Compound	System	Method	Remark	Mean Ir-Ta nearest-neighbour distance for bonds between added atoms and the substrate [Å]
fcc Ir(111) capped with a thin melt-quenched TaN layer	layer atom density 45 per nm², sample mean (N = 2), simulation cell area 102 Å²	r²SCAN	a learned potential made the layer	2.87